Task: estimate the DFT-r2SCAN result for Nb$_{2}$Cu$_{3}$Zn (#194).
Answer: electric field gradient V$_{zz}$ at Nb 1.33 ×10²¹ V/m², EFG asymmetry (Nb) 0.00, magnitude of the Nb quadrupole coupling constant 10.3 MHz, highest NQR transition frequency for Nb 1.72 MHz, electric field gradient V$_{zz}$ at Cu 1.44 ×10²¹ V/m² and EFG asymmetry (Cu) 0.81